Task: estimate the rev-vdW-DF2 result for AlH(EtCp) adsorbed on Al/Ir-terminated IrAl(110).
Answer: Bader net charge Q_ads 0.29 e, adsorption-induced work function change at a coverage of one adsorbate per 1.02 nm² -0.84 eV and maximum harmonic vibrational wavenumber of the adsorbate 3059 cm⁻¹

Task: estimate the rev-vdW-DF2 result for Co(CH₂CHCH₂)/Co(0001).
Answer: Bader net charge Q_ads -0.24 e, adsorption-induced work function change at a coverage of one adsorbate per 0.85 nm² -0.90 eV and maximum harmonic vibrational wavenumber of the adsorbate 3041 cm⁻¹

Task: estimate the r2SCAN+rVV10 result for Ti(NMe2)4 adsorbed on bare C54-TiSi2(001) (coverage 0.64 per nm², intact) (remark: partly dissociated, with a bond stretched by over 18%; the thin slab distorts; the surface is metastable, as it has a lower form).
Answer: sum of the net atomic Bader charges over the adsorbate -0.43 e and ΔWF on adsorption -0.62 eV

Task: estimate the r2SCAN+rVV10 result for NO on clean Ru(0001) (coverage 0.99 per nm², intact).
Answer: sum of the net atomic Bader charges over the adsorbate -0.70 e, ΔWF on adsorption 0.29 eV and modulus of the adsorbate's Hirshfeld-projected spin magnetic moment 0.00 μB